Simulation summary

When TiMgK2Te4 (I-42m) is calculated with PBEsol, the Debye temperature ΘD from the average sound velocity is 164.5 K.
We ran PBEsol on AuNa4RbP2 (R-3m) and found that its Debye temperature ΘD from the average sound velocity is 196.7 K.